{"compound": "ordered LuW0.5Mo0.5", "space_group": "No. 99", "system": "lattice fixed to that of Sc2WMo", "method": "r2SCAN-L", "DOS within ~0.2 eV of EF [states/eV per atom]": 0.712, "Fermi velocity averaged over the Fermi surface [10⁵ m/s]": 3.797}
{"compound": "Al3N2Sb", "space_group": "I-4m2", "method": "MVS", "DOS within ~0.2 eV of EF [states/eV per atom]": 0.267}
{"compound": "La2Cu3Ge", "space_group": "No. 25", "method": "LDA", "DOS within ~0.2 eV of EF [states/eV per atom]": 0.620}
{"compound": "Zr2AlC", "space_group": "R-3m", "method": "LDA", "DOS within ~0.2 eV of EF [states/eV per atom]": 0.370, "Fermi velocity averaged over the Fermi surface [10⁵ m/s]": 4.460}
{"compound": "Bi3FeO", "space_group": "No. 221", "system": "lattice fixed to that of Bi3GaO", "method": "LDA", "DOS within ~0.2 eV of EF [states/eV per atom]": 1.583, "spin polarisation near the Fermi level [%]": -58.52, "maximum local spin moment [μ_B]": 2.865}
{"compound": "Sc3Pd2Ni", "space_group": "No. 123", "method": "r2SCAN+rVV10", "DOS within ~0.2 eV of EF [states/eV per atom]": 0.570}
{"compound": "YAuC2", "space_group": "Amm2", "system": "on the lattice of YRhC2", "method": "HISS", "DOS within ~0.2 eV of EF [states/eV per atom]": 0.177, "Fermi velocity averaged over the Fermi surface [10⁵ m/s]": 6.642}
{"compound": "Au2CuAl", "space_group": "No. 123", "method": "HSE06", "DOS within ~0.2 eV of EF [states/eV per atom]": 0.214, "Fermi velocity averaged over the Fermi surface [10⁵ m/s]": 13.67}
{"compound": "Mg3TiRh4", "space_group": "P4/mmm", "method": "WC", "DOS within ~0.2 eV of EF [states/eV per atom]": 0.390}
{"compound": "ZrGaAl2", "space_group": "No. 139", "system": "10 GPa", "method": "vdW-DF3-opt1", "DOS within ~0.2 eV of EF [states/eV per atom]": 0.297, "Fermi velocity averaged over the Fermi surface [10⁵ m/s]": 6.773}
{"compound": "RuCuAl6", "space_group": "No. 65", "method": "WC", "DOS within ~0.2 eV of EF [states/eV per atom]": 0.391}
{"compound": "AuPd2Zn", "space_group": "No. 123", "method": "HSE06", "remark": "doubtful: it relaxed to a cell whose proportions differ from the given one's by over 8%", "DOS within ~0.2 eV of EF [states/eV per atom]": 0.205, "Fermi velocity averaged over the Fermi surface [10⁵ m/s]": 8.814}
{"compound": "layered LiMoO2", "space_group": "No. 166", "method": "LDA", "DOS within ~0.2 eV of EF [states/eV per atom]": 0.236, "Fermi velocity averaged over the Fermi surface [10⁵ m/s]": 6.719}
{"compound": "MgScPt", "space_group": "No. 63", "system": "(001) plane strained biaxially by -1.5%", "method": "r2SCAN+SOC", "DOS within ~0.2 eV of EF [states/eV per atom]": 0.565, "strain energy Es [meV atom⁻¹]": 4.781, "average of the two in-plane principal stresses (tension taken as positive) [GPa]": -2.814}
{"compound": "WPd2", "space_group": "Immm", "method": "r²SCAN", "DOS within ~0.2 eV of EF [states/eV per atom]": 0.539, "Fermi velocity averaged over the Fermi surface [10⁵ m/s]": 5.222, "Voigt–Reuss–Hill shear modulus [GPa]": 113.2, "Hill Young's modulus EH [GPa]": 297.0, "ν (Hill average)": 0.311, "longitudinal acoustic velocity (polycrystalline average) [km/s]": 5.295}
{"compound": "Ir2In3", "space_group": "No. 164", "method": "LDA", "DOS within ~0.2 eV of EF [states/eV per atom]": 0.581}